Calculated properties

We ran HSE06 on Nb$_{2}$Ru$_{5}$ (R-3m) and found that its theoretical band gap is 0.0 eV.
We ran vdW-DF3-opt2 on Ca$_{2}$IrRhZn$_{4}$ (Amm2) (remark: doubtful: it includes the strain energy of another functional's geometry) and found that its formation energy per atom is -0.4 eV per atom.
When plutonium selenide (PuSe) (Pm-3m) is calculated with vdW-DF2, the electronic DOS in a window of about ±0.2 eV centered on the Fermi energy is 1.151 states/eV per atom, the ⟨v$_{F}$⟩ is 1.537 10⁵ m/s, the near-E$_{F}$ spin polarization is 96.85 %, the Voigt–Reuss–Hill shear modulus is 25.04 GPa, the E$_{Hill}$ is 65.55 GPa and the elastic stiffness coefficient c$_{11}$ is 102.0 GPa.
We ran LDA+SOC on WNi2Ga (P4/mmm) and found that its electronic DOS in a window of about ±0.2 eV centered on the Fermi energy is 0.826 states/eV per atom and its ⟨v$_{F}$⟩ is 3.762 10⁵ m/s.